Calculated properties

Formula	Space group	System	Method	Remark	Smallest-magnitude principal value of the ²⁹Si hyperfine tensor [MHz]	²⁹Si A-tensor principal component of second-largest magnitude [MHz]	²⁹Si A-tensor eigenvalue of greatest magnitude [MHz]
diamond cubic Si	Fd-3m	Ge on Si's site next to interstitial Cu, charge 0, spin 1/2, about C2v symmetry, nucleus: Si with 4 Si at 2.35 to 2.39 Å and 1 Cu at 2.42 Å, 2.42 Å from the atom with the most spin, mean of 2 alike	DFT-HSE06	probably depends on the cell's size; the isotropic part lacks core polarization	-28.1	-29.3	-29.4
α-quartz SiO2	P3_221	Na interstitial complexed with C incorporated on the Si sublattice, charge 0, spin 1/2, about C1 symmetry, nucleus: Si with 4 O at 1.60 to 1.65 Å, 2.69 Å from the atom with the most spin	DFT-HSE06	the isotropic part lacks core polarization	-14.5	-14.6	-20.1
4H-SiC	P63mc	Al on Si's site next to interstitial F, 4H polytype, charge -1, spin 1/2, on the hexagonal site of Si, about C1 symmetry, nucleus: Si with 4 C at 1.83 to 1.89 Å, 1.83 Å from the atom with the most spin, mean of 2 alike	DFT-HSE06	this charge is never the stable one; the isotropic part lacks core polarization	26.8	29.5	31.5
β-Si3N4	-	Ti incorporated on the Si sublattice complexed with a Si-on-N antisite defect, charge +2, spin 3/2, on the N site with 3 Si at a mean 1.74 Å, about Cs symmetry, nucleus: Si with 4 N at 1.71 to 1.78 Å, 3.09 Å from the atom with the most spin, mean of 2 alike	DFT-HSE06	the ground state is unsure; the isotropic part lacks core polarization	-4.94	-5.49	-6.39